Computed values

transition-state theory with Eckart tunneling on r2SCAN-D4//ωB97X-D3(BJ) gives the gas-phase reaction WF6 + SiH3NHSiH3 → W(N(SiH3)2)F5 + HF (second reactant: a molecular model of an imide bridge; surface modeled: silicon nitride) (remark: not checked against measurements) a log10(k∞/cm³ molecule⁻¹ s⁻¹) at 100 °C of -30.3, a log10(k∞/cm³ molecule⁻¹ s⁻¹) at 200 °C of -27.2, a log10(k∞/cm³ molecule⁻¹ s⁻¹) at 300 °C of -25.1 and a log10(k∞/cm³ molecule⁻¹ s⁻¹) at 400 °C of -23.6.

RPBE//rev-vdW-DF2 gives N(CH₃)₃* → CH₃N(CH₂)CH₃* + H* on Co(0001) an activation barrier relative to the adsorbed reactant of 1.06 eV and an ETS relative to the gas-phase reactant of 1.14 eV.

PBEsol on HSE06 geometries gives a vacancy on the silicon sublattice in zircon-type ZrSiO₄ (charge -3, spin 1/2, about Cs symmetry, nucleus: Zr with 8 O at 1.91 to 2.37 Å, 4.52 Å from the atom with the most spin) (remark: this charge is never the stable one; the sign means little, as η is near 1) a ⁹¹Zr quadrupole coupling constant CQ of -43.5 MHz.

r2SCAN+rVV10//rev-vdW-DF2 predicts that Al(C₂H₅)₂F adsorbed at the Al-terminated γ-TiAl(110) surface (remark: the same calculation in rev-vdW-DF2 missed its lab check on binding energies; the slab's lower magnetic state isn't used) has a Gibbs adsorption energy within the harmonic approximation at 200 °C and 10 Pa of -0.41 eV, a Gibbs adsorption energy within the harmonic approximation at 300 °C and 10 Pa of -0.12 eV and a Gibbs adsorption energy within the harmonic approximation at 400 °C and 10 Pa of 0.17 eV.

r2SCAN+rVV10 predicts that intralayer S interstitial in free-standing monolayer 2H-MoS₂ (remark: the same atoms are lower as another defect; such values missed their lab check) has a (0/−) level relative to the valence band maximum of 1.85 eV, a (0/−) level's depth below the conduction band minimum of -0.08 eV and a vacuum-referenced (0/-1) charge transition level of -4.31 eV.

PBE0-D3(BJ)//ωB97X-D3(BJ) gives gaseous Si(OMe)3(OiPr) (name: isopropoxytrimethoxysilane) (remark: not checked against measurements) a vertical ionization potential of 9.67 eV and an IE_ad of 9.09 eV.

RPBE ΔSCF on r2SCAN+rVV10 geometries predicts that a surface Ir atom (bonded to 9 Ir, and to I of the adsorbate; 1.2 Å below the adsorbate-free surface's top heavy atom; one of 3 alike) beside intact adsorbed HfI4 on Ir(111), with a quarter layer of O in fcc hollows (2×2) (coverage 0.98 per nm²) (remark: its lab check passed, but had no case like this; partly dissociated, with a bond stretched by over 18%; at best metastable, as a reacted form is lower; a bond of the surface opens) has an Ir 4f7/2 binding energy (referenced to the Fermi level, calibrated to one measured line) of 60.37 eV and a ΔEB(Ir 4f7/2) relative to the substrate line of -0.44 eV.

PBE0-D3(BJ)/SMD//B3LYP-D4 with no outer waters predicts that the aqueous equilibrium [In(H2O)6]³⁺ + C3H5NO2S²⁻ ⇌ [In(C3H5NO2S)(H2O)4]⁺ + 2 H2O (ligand, in any protonation state: L-cysteinate) (remark: the same calculation in ωB97M-V/SMD missed its lab check; the method's mean absolute error on like measurements is 8.8 log units) has a decadic logarithm of the complexation constant at 25 °C of 40.7.

optB88-vdW//rev-vdW-DF2 gives SiH₃ on the Si-terminated (111) surface of NiSi₂ (remark: the same calculation in rev-vdW-DF2 missed its lab check) a formation energy referenced to gas-phase SiH₄ and H₂ of -0.67 eV.

RPBE ΔSCF on r2SCAN+rVV10 geometries predicts that a P atom (bonded to 2 Ru and 2 Al of the surface) of reacted PCl3 (split into P (on Al and Ru) and 3 × Cl (on Al and Ru)) on bare RuAl(110) (coverage 1.00 per nm²) (remark: not checked against measurements; other products may be lower) has a phosphorus 2p3/2 core-electron binding energy shift (ΔCEBE) from P bonded to 3 Cl in gaseous PCl₃, after addition of the work function of the surface without adsorbate of -6.45 eV.

LAK on r2SCAN geometries gives an In atom (bonded to 6 O at 2.06 to 2.36 Å) in a-InGaZnO₄ model prepared by cooling at 3 K/ps (no defects, quench #3) (remark: such values missed their lab check, which had only other elements; a learned potential made the glass; the sign means little, as η is near 1) a ¹¹⁵In NMR quadrupolar coupling parameter C_Q of 160 MHz.

rev-vdW-DF2 predicts that MoOCl* → MoO* + Cl* on Mo(110) (remark: this method missed its lab check) has an activation barrier relative to the adsorbed reactant of 0.39 eV.

r2SCAN predicts that polar orthorhombic ZrO₂ (space group 29) with cation-site Ca at 3.12% and compensating O vacancies on 1.56% of the O sublattice (ε_biax = -2%, (001) film, one Zr₃₁CaO₆₃ SQS, monodomain, axes: 1 long, 3 along P (P = 0 in fluorite)) (remark: not checked against measurements; functionals disagree widely) has a piezoelectric strain coefficient d33,f of a clamped thin film, normal to the film plane of -1.54 pm/V.

HSE06 on r2SCAN geometries gives shear displacement of 1/6[112̄] across the (111) slip plane in cubic GaP (F4̄3m) (slip between the narrowly spaced planes (glide set), 2×10²⁰ valence-band holes per cubic centimetre) (remark: not checked against measurements) an unstable SFE with out-of-plane relaxation only of 1366 mJ/m² and a γ-surface energy at the full slip vector, atoms relaxed only perpendicular to the slip plane of 37.3 mJ/m².

r2SCAN predicts that stannite-type Cu₂ZnGeTe₄ (r2SCAN-relaxed structure) (remark: without dispersion, so weakly bound layers or chains may lie too far apart; its Fermi surface is small, so slight doping could change this greatly; it has a gap, or nearly one, in some functional, so may be no metal) has a ballistic conductance per unit area across the (001) plane of 0.0130 ×10¹⁵ S/m², a ballistic conductance per unit area across the (100) plane of 0.0135 ×10¹⁵ S/m², a ballistic conductance per unit area across the (110) plane of 0.0135 ×10¹⁵ S/m², a ballistic conductance per unit area across the (101) plane of 0.0136 ×10¹⁵ S/m² and a ballistic conductance per unit area across the (111) plane of 0.0135 ×10¹⁵ S/m².

LAK on r2SCAN geometries gives an In atom (neighbours O at 2.09, 2.11, 2.11, 2.14 and 2.22 Å; nearest metal Zn at 3.15 Å; 2.44 Å from the defect) at an O vacancy (charge +1; the missing O was bonded to 2 In, 1 Ga and 1 Zn; nearest metals In at 2.4 Å, In at 2.4 Å, Zn at 2.5 Å, Ga at 2.7 Å and Ga at 3.2 Å) in amorphous In-Ga-Zn oxide (In:Ga:Zn = 2:1:3) (remark: a learned potential made the glass; it may ionize in a larger cell; this form is never the stable one in HSE06) a s-like net spin within the atom's PAW radius of 0.006 electrons, a p contribution to the atom's net spin in its projector augmented-wave (PAW) sphere of 0.004 electrons and a d-orbital spin population in the atom's PAW sphere of 0.001 electrons.